First-principles data

With r2SCAN+rVV10, we obtain for a shorted capacitor of wurtzite Al0.67Sc0.33N (0001) between Ti-ended TiN(111) electrodes (8 cation planes thick, ordered alloy with zigzag chains of the rarer cation, rock-salt TiN strained to fit the film, abrupt single-domain model, polarized from bottom to top, with one added H atom in the bottom electrode, one per 55 Å², neutral cell, planes counted from the interface that the polarization points away from) (remark: not checked against measurements; the electrode is strained by up to 5.6%) a mean cation Bader charge in cation plane 1 of 2.15 e, a mean cation Bader charge in cation plane 2 of 2.23 e, a mean cation Bader charge in cation plane 3 of 2.23 e, a mean cation Bader charge in cation plane 4 of 2.23 e, a mean cation Bader charge in cation plane 5 of 2.23 e and a mean cation Bader charge in cation plane 6 of 2.23 e.